Computed values

According to r2SCAN with spin–orbit coupling, MnPd₉Bi₂ in #123 has an orbital moment μL of Mn for spins parallel to the c axis of 0.015 μB and an orbital moment μL of Mn for spins parallel to the a axis of 0.020 μB.
At the r2SCAN with spin–orbit coupling level, K2CrH5 in P4/mmm shows an orbital moment μL of Cr for spins parallel to the c axis of -0.011 μB and an orbital moment μL of Cr for spins parallel to the a axis of -0.017 μB.
According to r2SCAN with spin–orbit coupling, VCo₂Pt₆ in #69 has an orbital moment μL of Co for spins parallel to the c axis of 0.015 μB and an orbital moment μL of Co for spins parallel to the a axis of 0.018 μB.
At the r2SCAN with spin–orbit coupling level, TaMnRu2 in P4/mmm shows an orbital moment μL of Mn with magnetisation parallel to [110] of 0.028 μB and an orbital moment μL of Mn with magnetisation parallel to [1 1̄ 0] of 0.026 μB.
At the r2SCAN with spin–orbit coupling level, NiPd5P in P4/mmm shows a μ_orb of Ni (spins ∥ b) of 0.084 μB and an orbital moment μL of Ni for spins parallel to the c axis of 0.086 μB.
According to r2SCAN with spin–orbit coupling, HfTiMnCo in P4mm has an orbital moment μL of Hf for spins parallel to the c axis of -0.011 μB, an orbital moment μL of Ti for spins parallel to the c axis of 0.001 μB, an orbital moment μL of Hf with magnetisation parallel to [110] of -0.008 μB and an orbital moment μL of Ti with magnetisation parallel to [110] of -0.005 μB.
At the r2SCAN with spin–orbit coupling level, V5CrGe2 in P-4m2 shows an orbital moment μL of Cr for spins parallel to the c axis of -0.006 μB and an orbital moment μL of Cr for spins parallel to the a axis of -0.009 μB.
At the r2SCAN with spin–orbit coupling level, CrRh₂Ir in #38 shows an orbital magnetic moment of iridium with spins along [1 0 −0.19] of 0.042 μB and a μ_orb of Ir (spins ∥ b) of 0.028 μB.
According to r2SCAN with spin–orbit coupling, TlCrSn₂Cl₈ in #2 has an orbital magnetic moment of chromium with spins along [−0.69 1 −0.75] of -0.016 μB and an orbital magnetic moment of chromium with spins along [0.11 0.90 1] of -0.015 μB.
At the r2SCAN with spin–orbit coupling level, FeCr₂Te₄ in #12 shows a μ_orb of Fe (spins ∥ b) of 0.111 μB, a μ_orb of Cr (spins ∥ b) of 0.025 μB, an orbital magnetic moment of iron with spins along [1 0 0.59] of 0.103 μB and an orbital magnetic moment of chromium with spins along [1 0 0.59] of 0.024 μB.
According to r2SCAN with spin–orbit coupling, Hf₂FePdCu₂Al₂ in #115 has an orbital moment μL of Fe for spins parallel to the c axis of 0.044 μB and an orbital moment μL of Fe with magnetisation parallel to [110] of 0.043 μB.
According to r2SCAN with spin–orbit coupling, NiPt₃ in #44 has an orbital moment μL of Ni for spins parallel to the c axis of 0.032 μB and an orbital moment μL of Ni for spins parallel to the a axis of 0.015 μB.
According to r2SCAN with spin–orbit coupling, ZrMnSi in #62 has an orbital moment μL of Zr for spins parallel to the c axis of -0.007 μB, an orbital moment μL of Mn for spins parallel to the c axis of 0.009 μB and an orbital moment μL of Mn for spins parallel to the a axis of 0.013 μB.
At the r2SCAN with spin–orbit coupling level, Mg₂GaCr₃S₈ in #166 shows an orbital moment μL of Cr for spins parallel to the c axis of -0.017 μB and an orbital moment μL of Cr for spins parallel to the a axis of -0.017 μB.
According to r2SCAN with spin–orbit coupling, CoNiPd₃ in #11 has an orbital moment μL of Co with magnetisation parallel to [401] of 0.095 μB and an orbital moment μL of Ni with magnetisation parallel to [401] of 0.083 μB.
At the r2SCAN with spin–orbit coupling level, SrMnPF in P4/nmm shows an orbital moment μL of Mn for spins parallel to the c axis of 0.007 μB and an orbital moment μL of Mn for spins parallel to the a axis of 0.007 μB.
According to r2SCAN with spin–orbit coupling, VNi₆Ir in #38 has an orbital moment μL of Ir for spins parallel to the c axis of 0.076 μB, a μ_orb of V (spins ∥ b) of -0.015 μB and a μ_orb of Ir (spins ∥ b) of 0.056 μB.
At the r2SCAN with spin–orbit coupling level, MnNb3S6 in P6322 shows an orbital moment μL of Mn for spins parallel to the c axis of 0.007 μB and an orbital moment μL of Mn for spins parallel to the a axis of 0.011 μB.
At the r2SCAN with spin–orbit coupling level, Ni6Pt5Cu in Immm shows a μ_orb of Cu (spins ∥ b) of -0.009 μB.
At the r2SCAN with spin–orbit coupling level, V₅MnRu₄ in #123 shows an orbital moment μL of Mn for spins parallel to the c axis of 0.012 μB and an orbital moment μL of Mn for spins parallel to the a axis of 0.013 μB.
According to r2SCAN with spin–orbit coupling, Pd5Au in C2/m has an orbital moment μL of Au with magnetisation parallel to [401] of 0.031 μB.
At the r2SCAN with spin–orbit coupling level, NaBaMoF₆ in #149 shows an orbital moment μL of Mo for spins parallel to the c axis of -0.070 μB and an orbital moment μL of Mo with magnetisation parallel to [1 1̄ 0] of -0.068 μB.
At the r2SCAN with spin–orbit coupling level, Mn₂PtAuSb₂ in #160 shows an orbital moment μL of Au for spins parallel to the c axis of 0.023 μB and an orbital moment μL of Au for spins parallel to the a axis of 0.023 μB.
At the r2SCAN with spin–orbit coupling level, Co₂Pd₂Pt₅ in #2 shows an orbital magnetic moment of cobalt with spins along [1 0.26 0.46] of 0.088 μB, an orbital magnetic moment of palladium with spins along [1 0.26 0.46] of 0.004 μB, an orbital magnetic moment of cobalt with spins along [0.57 1 −0.03] of 0.071 μB and an orbital magnetic moment of palladium with spins along [0.57 1 −0.03] of 0.010 μB.
According to r2SCAN with spin–orbit coupling, FeCoPt₃ in #11 has a μ_orb of Fe (spins ∥ b) of 0.087 μB, an orbital magnetic moment of iron with spins along [1 0 0.61] of 0.071 μB and an orbital magnetic moment of cobalt with spins along [1 0 0.61] of 0.051 μB.
At the r2SCAN with spin–orbit coupling level, K₃MnBr₅ in #140 shows an orbital moment μL of Mn for spins parallel to the c axis of 0.012 μB and an orbital moment μL of Mn for spins parallel to the a axis of 0.014 μB.
According to r2SCAN with spin–orbit coupling, CrNi2Pt in P4/mmm has an orbital moment μL of Cr for spins parallel to the a axis of 0.009 μB and an orbital moment μL of Ni for spins parallel to the a axis of 0.013 μB.
At the r2SCAN with spin–orbit coupling level, Fe₄Co in #87 shows an orbital moment μL of Fe for spins parallel to the c axis of 0.050 μB and an orbital moment μL of Fe for spins parallel to the a axis of 0.050 μB.
At the r2SCAN with spin–orbit coupling level, SrLaMg₂Co in #123 shows an orbital moment μL of Co for spins parallel to the c axis of 0.059 μB.
At the r2SCAN with spin–orbit coupling level, TaFeIr₂ in #123 shows an orbital moment μL of Fe for spins parallel to the a axis of 0.059 μB.
According to r2SCAN with spin–orbit coupling, MnSn₂O₂Br₂ in #12 has an orbital magnetic moment of manganese with spins along [1 −0.04 0.30] of 0.013 μB and an orbital magnetic moment of manganese with spins along [0.28 0.04 1] of 0.006 μB.
According to r2SCAN with spin–orbit coupling, MnAuZn in P-62m has an orbital moment μL of Mn for spins parallel to the a axis of -0.012 μB.